Calculated properties

* Cl₄MoO₄W [Pm]: PBEsol (remark: doubtful: it includes the strain energy of another functional's geometry) energy relative to the composition-weighted average of WO₂Cl₂ and MoO₂Cl₂ in their Pmc21 forms 2.493 meV atom⁻¹